DFT results

Task: estimate the DD-r2SCAN + one-dimensional multiphonon theory with HSE06 coupling result for Ge on Si's site next to interstitial C in diamond cubic Si (space group Fd-3m) (net spin 1 μB at charge +1 and 0 μB at charge 0) (remark: from an extrapolated curve; other routes probably dominate; such values missed their lab check badly, and real capture can be far faster).
Answer: direct multiphonon capture cross-section at 300 K (hole capture at charge 0) 5e-16 cm²